Simulation summary

[r²SCAN+rVV10] supported W_3 cluster on Mo(110) with a half-monolayer (2×1) adlayer of O in 3-fold hollows, lowest energy found, reactions with the surface allowed (remark: this method missed its lab check; it reacts with the surface, and a lower structure may well be missing): −E_form per atom of the adsorbed cluster, relative to isolated adatoms (positive = stable) = 1.24 eV, formation energy per atom with respect to bulk metal = 1.30 eV, per-atom atomization energy of the supported cluster, to free atoms and the bare surface = 7.05 eV
[RPBE] Bi_3/TaC(100) (clean surface), best structure from the search, no reaction with the substrate (remark: the same calculation in r2SCAN+rVV10 missed its lab check; a cluster changed between flat and heaped in this method): −E_form per atom of the adsorbed cluster, relative to isolated adatoms (positive = stable) = -0.09 eV, energy required to detach a single atom from the cluster onto the bare surface as an isolated adatom = 0.03 eV, per-atom atomization energy of the supported cluster, to free atoms and the bare surface = 2.18 eV